compound & case & functional & remark & core-level Ga 2p binding-energy shift (relative to its element's mean in the defect-free film) [eV] \\
\hline
amorphous InGaZnO4 of low density (5.24 g/cm³) & Ga atom (with a share of the trapped electrons; neighbours O at 1.90, 1.91 and 2.06 Å; nearest metal Zn at 2.50 Å; 1.68 Å from the defect) at an O vacancy (charge 0; the missing O was bonded to 2 Ga and 1 Zn; nearest metals Zn at 1.4 Å, Ga at 1.7 Å, Ga at 2.8 Å, Ga at 3.6 Å and In at 3.7 Å) & r²SCAN ΔSCF & not checked against measurements; a learned potential made the glass & -0.35 \\